Pb4Ca2TeSe3S2 (Pmm2, No. 25)
functional: LDA
mean electron mass: 0.20 m_e

Sn3In8 (C2/m, No. 12), (100)-oriented surface, 5.1 Å thick
functional: PBEsol
computed band gap: 0.0 eV

Ga2Te2Se (Cc, No. 9)
functional: HSE06
volume: 30 Å³/atom

NiPdCaP2 (I-4m2, No. 119), (100)-oriented surface, 4.0 Å thick
functional: r2SCAN
mean distance to the nearest neighbour: 2.364 Å
distance between the film's outermost nuclei: 2.458 Å
shortest distance between two atoms: 2.236 Å

3R delafossite CuYO2, Hf at the Y position, 1 in every 7 substituted
functional: r2SCAN
remark: doubtful
substitution energy: 2.0 eV

Ni2H (P-3m1, No. 164), (10-11)-oriented surface, 9.6 Å thick
functional: HSE12s
remark: doubtful: it includes the strain energy of another functional's geometry
surface energy: -2.0 J/m2

WSSe (Pnnm, No. 58), isolated sheet, 1-layer
functional: sX-LDA
ionization energy: 5.9 eV

WCo2Si2 (Fmmm, No. 69)
functional: SevenNet-l3i5 (machine-learned potential)
volume: 12 Å³/atom